Computed values

Ni<sub>4</sub>AgCuSnSb in I-4m2 by PET-OMat-S (machine-learned potential) (remark: doubtful: the cell and its end members may not have kept one structure) → mixing enthalpy with respect to P4/mmm Ni<sub>4</sub>AgCuSn<sub>2</sub> and P4/mmm Ni<sub>4</sub>AgCuSb<sub>2</sub> -8.101 meV atom⁻¹